When orthorhombic Cs2HgSn3S8 (P2_12_12_1) is calculated with GGA-PBEsol, the calculated band gap is 1.61 eV. Measurements on it find a band gap of 2.72 eV (orthorhombic).
When monoclinic YCd4O(BO3)3 (Cm) is calculated with HSE, the calculated least direct gap is 3.88 eV.